Compound	Space group	Case	Theory	Remark	Result
P21/c ZrO2 co-doped with 3.12% Al and 3.12% Ga on the cation sublattice, charge-compensated by vacancies on 1.56% of O sites	-	zero stress, one Zr30AlGaO63 special quasirandom structure (SQS)	r2SCAN+rVV10	not checked against measurements	energy above the polar orthorhombic phase (Pca2_1) -30.7 meV per formula unit
NNb2	P-31m	Co diffusion by exchange with a vacancy, substitutional on the Nb site, paired with V_Nb	PBEsol on r2SCAN geometries	-	m_Co, lowest-energy state 0.57 μ_B